Compound; Symmetry; System; Method; Result
C10H10Br6IN2P; C2/m; at 1 GPa; r2SCAN+D3(BJ); mean atomic volume 14.9 Å³/atom
SbSO; I4/mmm; on the lattice of BiSO; DFT (LDA); calculated E_gap 0.00 eV